HSE06-D3(BJ)//r2SCAN+rVV10 gives the reaction Zr(OH)3* + F* → Zr vacancy + ZrF(OH)3(g) at a top Zr atom (originally bonded to 6 F) on β-ZrF4 (100) surface (periodic surface cell, 1.54 nm² in area) (remark: not checked against measurements) a desorption energy of the etch product of 3.81 eV.

ωB97M-V//r2SCAN+rVV10 gives the reaction Al(py)2* + 3 F* → Al vacancy + AlF3(py)2(g) (py = pyridine) at a top Al atom (originally bonded to 6 F) on 6-coordinate surface site on α-AlF3(01-12) (periodic surface cell, 1.92 nm² in area) (remark: not checked against measurements; a state may be metastable) a desorption energy of the etch product of 5.03 eV.

RPBE//r2SCAN+rVV10 predicts that the reaction Sn(SCH3)4* → Sn vacancy + Sn(SCH3)4(g) at a top Sn atom (originally bonded to 6 F) on SnF4(001) (1.65 nm² cell) (remark: not checked against measurements; a state may be metastable) has a desorption energy of the etch product of 0.91 eV.

RPBE//r2SCAN+rVV10 predicts that the reaction Ni(NH2)2* → Ni vacancy + Ni(NH2)2(g) at a top Ni atom (originally bonded to 5 Cl) on NiCl2(10-14) surface (periodic surface cell, 1.44 nm² in area) (remark: not checked against measurements; another spin state is close in energy; its electronic state is in doubt) has a desorption energy of the etch product of 1.81 eV.

RPBE//r2SCAN+rVV10 predicts that the reaction Hf(C2H5)3* + F* → Hf vacancy + HfF(C2H5)3(g) at a top Hf atom (originally bonded to 6 F; already out on the surface, 6.3 Å from its lattice site) on fluorine-terminated m-HfO2(-111) with a F surface density of 18.3 nm⁻² (after surface restructuring, in a cell of 1.31 nm²) (remark: not checked against measurements; the surface has many rebuilt forms, and lower ones may exist; the surface is metastable, as it has a lower form) has a desorption energy of the etch product of 0.36 eV.

RPBE//r2SCAN+rVV10 gives the reaction Sn(dmae)3* + F* → Sn vacancy + SnF(dmae)3(g) (dmae = 2-dimethylaminoethoxide) at a top Sn atom (originally bonded to 5 O and 1 F) on fluorinated (110)-oriented rutile SnO2 with a surface fluorine concentration of 9.3 atoms nm⁻² (periodic surface cell, 1.29 nm² in area) (remark: not checked against measurements; a state may be metastable; crowded by its periodic images; sensitive to the slab's thickness) a desorption energy of the etch product of 0.00 eV.

HSE06-D3(BJ)//r2SCAN+rVV10 gives the reaction Ga(OCH3)3* → Ga vacancy + Ga(OCH3)3(g) at a top Ga atom (originally bonded to 6 F) on sixfold-coordinated site on GaF3(01-12) (periodic surface cell, 2.01 nm² in area) (remark: not checked against measurements; a state may be metastable) a desorption energy of the etch product of 4.74 eV.

r2SCAN+rVV10 gives the reaction Sc(OCH3)3* + 3 H* (on O) → Sc vacancy holding 3 H + Sc(OCH3)3(g) at a top Sc atom (originally bonded to 5 O) on clean (111) surface of bixbyite Sc2O3 (periodic surface cell, 1.67 nm² in area) (remark: not checked against measurements) a desorption energy of the etch product of 6.01 eV.

rev-vdW-DF2//r2SCAN+rVV10 gives the reaction TiH3* + F* → Ti vacancy + TiH3F(g) at a top Ti atom (originally bonded to 4 O and 2 F) on fluorinated anatase TiO2(101) surface bearing 10.3 F per nm² (periodic surface cell, 1.16 nm² in area) (remark: not checked against measurements; a state may be metastable) a desorption energy of the etch product of 3.62 eV.

rev-vdW-DF2//r2SCAN+rVV10 gives the reaction Zr(OiPr)4* → Zr(OiPr)4(g) at the added Zr atom (originally bonded to 6 F) on β-ZrF4(100) slab with one ZrF4 unit added (periodic surface cell, 1.54 nm² in area) (remark: not checked against measurements; a state may be metastable) a desorption energy of the etch product of 2.69 eV.